DFT (r2SCAN) gives V_B^{0} in AlBN2 (P3m1) (36 atoms/cell) (remark: doubtful) a largest local magnetic moment (spin contribution) of 0.514 μ_B.